We ran r²SCAN on rhombohedral AlCuCs2F6 [R-3m, No. 166] and found that its net magnetic moment μ is 0.00 μB per atom.